{"formula": "YCrO3", "sg": "Pnma", "xc": "r2SCAN+U", "D_calc [g/cm^3]": 5.73, "E_hull (compound itself excluded from the hull) [meV/atom]": -59, "lab value": "density = 5780 kg/m³"}
{"formula": "Li3NbO4", "sg": "I-43m", "xc": "DFT-HSE06", "computed Eg (direct) [eV]": 5.51}
{"formula": "BiSb2S5", "sg": "P-1", "xc": "r2SCAN+rVV10", "net magnetic moment μ [μB/atom]": 0.00}
{"formula": "Li3Y3SnF16", "sg": "P-4", "xc": "DFT-r2SCAN", "net magnetic moment μ [μB/atom]": 0.00}
{"formula": "Cr3MnAl2", "sg": "P4mm", "case": "double counting: fixed, bands: r2scan, kelvin: 600", "xc": "r2SCAN+DMFT at 600 K with a fixed double counting", "magnetic-ion PDOS normalized to the total DOS at the poorer DMFT gap edge (0 when the gap is absent or determined by a wide band) [%]": 0.00}
{"formula": "CoGaAl2", "sg": "Cm", "xc": "DFT-r2SCAN", "D_calc [g/cm^3]": 5.30, "E_hull (compound itself excluded from the hull) [meV/atom]": 8, "cohesive energy [eV per atom]": 4.01}
{"formula": "ClF·HF", "sg": "P21/m", "xc": "DFT-HSE06", "computed Eg (direct) [eV]": 4.81}
{"formula": "PdSc2O4", "sg": "P2/c", "xc": "DFT-r2SCAN", "V/N [Å³ per atom]": 12.5}